First-principles data

crystal	symmetry	case	theory	remark	result
Cs1 Ga1 Hg2 Se4	-	(001)-oriented film, roughly 9 angstroms thick, using the ordered phase's crystallographic axes	HSE	-	calculated minimum vertical band gap 2.683 eV
AgSnSb	F-43m	neutral H interstitial, 24-atom cell, from the pure elements	PBEsol+SOC	-	E_f 0.96 eV
Cs6AlSb3	P21/m	-	HSE12s	-	calculated Eg 1.03 eV
Co1 Ni6 Pt1	No. 25	-	GGA-PBEsol	-	mean atomic volume 11.1 Å³ per atom
V2AlC MAX phase	P63/mmc	Cr substituting for Al, 25% Cr	r2SCAN-L	-	electronic DOS in a window of about ±0.4 eV centered on the Fermi energy 0.582 states/eV per atom
BaSr3Sb2O	I4mm	(100) surface, 9.9 Å film	BLYP+D3	-	electron affinity χ 0.80 eV
Mg3BN3	P63/m	(0001) surface, 4.5 Å film	PBEsol+D3(BJ)	doubtful: it includes the strain energy of another functional's geometry	surface formation energy 1.30 J/m²
Ag2F5	C2/c	-	rev-vdW-DF2	-	electronic DOS in a window of about ±0.4 eV centered on the Fermi energy 0.410 states/eV per atom
Co7Ge4	P-6m2	neutral Co interstitial, 33-atom cell, Co-rich	GGA-PBEsol	doubtful	E_f -0.32 eV
Ca2NiCuSn4	Amm2	-	DFT-LDA	-	calculated Eg 0.00 eV
ordered NbCoSi₀.₇₅Ge₀.₂₅	No. 215	-	revTPSS	-	hole effective mass (harmonic mean over directions) 0.574 m0; excess enthalpy over a mechanical mixture of F4̄3m NbCoGe and F4̄3m NbCoSi 0.340 meV atom⁻¹
Hf4 N4 Nb1(001)	No. 87	9.1 Å slab	MACE-MPA-0 (machine-learned potential)	-	surface formation energy 1.54 J/m²
RhAu3Cu4	C2/m	(100) surface, 6.0 Å film	PET-MAD-S 1.6 (machine-learned potential)	-	surface formation energy 1.58 J/m²
Ag2 F8 Rh1(100)	No. 12	14.5 Å slab	SevenNet-0 (machine-learned potential)	-	surface formation energy 0.19 J/m²
Cd1 Hg1 S6 Zn4	No. 156	-	sX-LDA	-	calculated largest spacing between adjacent energy levels near the Fermi level 1.621 eV; calculated HOMO-LUMO gap 1.621 eV
CoAgCu2	R3m	(11-20) surface, 7.8 Å film	HSE	doubtful: it includes the strain energy of another functional's geometry	surface formation energy 1.00 J/m²